Within DD-RSH-CAM, a tantalum-on-gallium substitution in corundum-type Ga2O3 is found to have a distance from the Ta atom to its nearest neighbour, O (charge +2) of 1.90 Å, a displacement of the Ta atom from the lattice site (charge +2) of 0.02 Å, a distance from the Ta atom to its nearest neighbour, O (charge +1) of 1.92 Å and a displacement of the Ta atom from the lattice site (charge +1) of 0.05 Å.

Tantalum at an interstitial site in ZnInGaO4 [No. 160] was studied in DD-RSH-CAM (remark: the guest may have taken a host atom's site; this charge state isn't settled), where its distance from the Ta atom to its nearest neighbour, O (charge +5) equals 1.92 Å.

Within DD-RSH-CAM, Ta on Dy's site in Dy2O3 [Ia-3] (on the 24d site with 6 O neighbours at a mean 2.28 Å) is found to have a distance from the Ta atom to its nearest neighbour, O (charge -1) of 1.94 Å and a displacement of the Ta atom from the lattice site (charge -1) of 0.59 Å.

Ta on Zr's site in ZrO2 [P42/nmc] was studied in r2SCAN (remark: this charge state isn't settled), where its distance from the Ta atom to its nearest neighbour, O (charge 0) equals 2.01 Å, its displacement of the Ta atom from the lattice site (charge 0) equals 0.02 Å, its distance from the Ta atom to its nearest neighbour, O (charge -2) equals 2.05 Å and its displacement of the Ta atom from the lattice site (charge -2) equals 0.34 Å.

Within DD-RSH-CAM, tantalum at an interstitial site in Pb2ZrTiO6 [No. 160] (remark: the guest may have taken a host atom's site; this charge state isn't settled) is found to have a distance from the Ta atom to its nearest neighbour, O (charge +5) of 1.90 Å, a distance from the Ta atom to its nearest neighbour, O (charge +4) of 1.91 Å and a distance from the Ta atom to its nearest neighbour, O (charge +3) of 1.90 Å.

Within r2SCAN, tantalum at an interstitial site in rutile SnO2 [No. 136] is found to have a distance from the Ta atom to its nearest neighbour, O (charge +5) of 1.89 Å and a distance from the Ta atom to its nearest neighbour, O (charge +3) of 1.89 Å.

Within DD-RSH-CAM, a tantalum-on-lanthanum substitution in hexagonal La2O3 [No. 164] is found to have a distance from the Ta atom to its nearest neighbour, O (charge -3) of 1.95 Å, a displacement of the Ta atom from the lattice site (charge -3) of 0.46 Å, a distance from the Ta atom to its nearest neighbour, O (charge -4) of 1.96 Å and a displacement of the Ta atom from the lattice site (charge -4) of 0.46 Å.

Tantalum at an interstitial site in bixbyite In2O3 [No. 206] was studied in DD-RSH-CAM (remark: this charge state isn't settled), where its distance from the Ta atom to its nearest neighbour, O (charge +5) equals 1.93 Å and its distance from the Ta atom to its nearest neighbour, O (charge +4) equals 1.93 Å.

Interstitial Ta in ferroelectric LiNbO3 [R3c] was studied in r2SCAN, where its distance from the Ta atom to its nearest neighbour, O (charge +4) equals 1.92 Å and its distance from the Ta atom to its nearest neighbour, O (charge +3) equals 2.01 Å.

Within r2SCAN, tantalum at an interstitial site in hexagonal GeO2 is found to have a distance from the Ta atom to its nearest neighbour, O (charge +5) of 1.81 Å.

Within r2SCAN, a tantalum-on-tungsten substitution in WO3 [No. 14] (remark: this charge state isn't settled) is found to have a distance from the Ta atom to its nearest neighbour, O (charge +2) of 1.84 Å, a displacement of the Ta atom from the lattice site (charge +2) of 0.56 Å, a distance from the Ta atom to its nearest neighbour, O (charge -1) of 1.83 Å and a displacement of the Ta atom from the lattice site (charge -1) of 0.03 Å.

Within DD-RSH-CAM, tantalum at an interstitial site in B-Nb2O5 (remark: the guest may have taken a host atom's site; this charge state isn't settled) is found to have a distance from the Ta atom to its nearest neighbour, O (charge +5) of 1.92 Å, a distance from the Ta atom to its nearest neighbour, O (charge +3) of 1.81 Å, a distance from the Ta atom to its nearest neighbour, O (charge +2) of 1.82 Å and a distance from the Ta atom to its nearest neighbour, O (charge +1) of 1.82 Å.

Within HSE06, a tantalum-on-hafnium substitution in HfZrO4 [No. 4] (an ordered alloy) is found to have a distance from the Ta atom to its nearest neighbour, O (charge -2) of 2.05 Å, a displacement of the Ta atom from the lattice site (charge -2) of 0.49 Å, a distance from the Ta atom to its nearest neighbour, O (charge -3) of 1.97 Å and a displacement of the Ta atom from the lattice site (charge -3) of 0.60 Å.

Ta on Hf's site in HfSiO4 [I41/amd] was studied in DD-RSH-CAM, where its distance from the Ta atom to its nearest neighbour, O (charge +1) equals 2.04 Å, its displacement of the Ta atom from the lattice site (charge +1) equals 0.00 Å, its distance from the Ta atom to its nearest neighbour, O (charge 0) equals 2.13 Å, its displacement of the Ta atom from the lattice site (charge 0) equals 0.00 Å, its distance from the Ta atom to its nearest neighbour, O (charge -1) equals 2.12 Å and its displacement of the Ta atom from the lattice site (charge -1) equals 0.18 Å.

Tantalum at an interstitial site in HfO2 [No. 137] was studied in DD-RSH-CAM (remark: this charge state isn't settled), where its distance from the Ta atom to its nearest neighbour, O (charge +5) equals 1.94 Å, its distance from the Ta atom to its nearest neighbour, O (charge +3) equals 2.14 Å, its distance from the Ta atom to its nearest neighbour, O (charge +2) equals 2.14 Å and its distance from the Ta atom to its nearest neighbour, O (charge +1) equals 2.16 Å.

Within DD-RSH-CAM, Ta on Be's site in wurtzite BeO [P63mc] is found to have a distance from the Ta atom to its nearest neighbour, O (charge 0) of 1.95 Å, a displacement of the Ta atom from the lattice site (charge 0) of 0.31 Å, a distance from the Ta atom to its nearest neighbour, O (charge -1) of 2.00 Å, a displacement of the Ta atom from the lattice site (charge -1) of 0.56 Å, a distance from the Ta atom to its nearest neighbour, O (charge -3) of 1.99 Å and a displacement of the Ta atom from the lattice site (charge -3) of 0.45 Å.

Tantalum at an interstitial site in ceria (CeO2) was studied in HSE06 (remark: this charge state isn't settled), where its distance from the Ta atom to its nearest neighbour, O (charge +5) equals 1.90 Å, its distance from the Ta atom to its nearest neighbour, O (charge +3) equals 2.18 Å and its distance from the Ta atom to its nearest neighbour, O (charge +1) equals 2.22 Å.

Within DD-RSH-CAM, a tantalum-on-titanium substitution in anatase TiO2 [No. 141] is found to have a distance from the Ta atom to its nearest neighbour, O (charge +1) of 1.95 Å and a displacement of the Ta atom from the lattice site (charge +1) of 0.00 Å.

Within DD-RSH-CAM, tantalum at an interstitial site in macedonite (PbTiO3) (remark: this charge state isn't settled) is found to have a distance from the Ta atom to its nearest neighbour, O (charge 0) of 1.92 Å and a distance from the Ta atom to its nearest neighbour, O (charge -1) of 1.95 Å.

A tantalum-on-titanium substitution in tetragonal perovskite BaTiO3 was studied in HSE06 (remark: the perfect host is probably unstable at 0 K), where its distance from the Ta atom to its nearest neighbour, O (charge +1) equals 1.89 Å and its displacement of the Ta atom from the lattice site (charge +1) equals 0.09 Å.